Calculated properties

r²SCAN+SOC predicts that triclinic Cu$_{2}$TlAlSe$_{3}$S (P1, No. 1) has a computed band gap of 0.16 eV.

mBJ gives tetragonal CaTiN$_{2}$ (P4/nmm, No. 129) a computed band gap of 1.62 eV.

r²SCAN predicts that trigonal Cd$_{2}$HgZnTe$_{4}$ (P3m1, No. 156) (+2.25% shear strain between [0001] and [11-20]) has a computed band gap of 0.58 eV.

LAK predicts that trigonal RbLiZnF$_{6}$ (P312, No. 149) (-0.75% uniaxial strain along [0001]) has a computed band gap of 0.00 eV.

HSE12s gives cubic NbMn$_{4}$In (F$\bar{4}$3m, No. 216) a computed band gap of 0.00 eV.

vdW-DF-cx gives monoclinic Sc$_{4}$SbTe$_{4}$ (C2/m, No. 12) a computed band gap of 0.00 eV.

GW (G₀W₀@r²SCAN) predicts that triclinic ZnInGaTeS$_{3}$ (P1, No. 1) has a computed band gap of 2.50 eV.

M06-SX predicts that tetragonal Sr$_{2}$MgCrO$_{6}$ (I4/m, No. 87) has a computed band gap of 1.73 eV.

r²SCAN+rVV10 gives SrSn2As2 (C2/m) a computed band gap of 0.00 eV.

LDA gives InGa3PAs3 (R3m) (+2% uniaxial strain along [1-100]) a computed band gap of 0.00 eV.

HISS gives ScSbS2 (C2/c) a computed band gap of 0.00 eV.

HSE06 predicts that triclinic Ti$_{2}$Sn$_{2}$Te$_{3}$SSe$_{4}$ (P1, No. 1) has a computed band gap of 0.87 eV.